DFT results

crystal & space group & method & result \\
\hline
hexagonal Y3RhIn5 & P-62m & DFT (r2SCAN) & minimum rhodium–indium bond distance d_min 2.86 Å; shortest In–In distance 2.90 Å; minimum yttrium–rhodium bond distance d_min 2.93 Å \\
tetragonal CoCrRuO6 & P42nm & r2SCAN+U & minimum cobalt–oxygen bond distance d_min 1.87 Å; minimum chromium–oxygen bond distance d_min 1.89 Å; minimum ruthenium–oxygen bond distance d_min 1.89 Å \\